Computed values

monoclinic hafnium oxide (P21/c), H_i–W_Hf complex, charge +1, spin 1, about C1 symmetry, nucleus: Hf with 7 O at 2.04 to 2.25 Å, 3.36 Å from the atom with the most spin, the higher in isotropic coupling's size of 2 such / DFT-HSE06 (remark: hardly checked against measurements for such a metal; the isotropic part lacks core polarization) / isotropic hyperfine coupling constant of ¹⁷⁷Hf: 9.45 MHz / axial part (A∥ − A_iso)/2 of the ¹⁷⁷Hf hyperfine tensor: 0.34 MHz